Formula; Case; Theory; Remark; C_Q(²H) [MHz]; Quadrupolar asymmetry parameter ηQ
amorphous InGaZnO4 (cooled at 270 K/ps); "H atom (neighbours Ga at 1.70 Å (which has 4 O), In at 1.98 Å (5 O); nearest O at 2.39 and 2.56 Å) at an O vacancy holding two H (charge 0; as two H on metals; the missing O was bonded to 2 In and 2 Ga; nearest metals Ga at 1.8 Å, In at 2.1 Å, Ga at 2.4 Å, In at 2.5 Å and In at 3.6 Å)"; HSE06 on r2SCAN geometries; "such values missed their lab check, which had only other elements; a learned potential made the glass"; 0.074; 0.06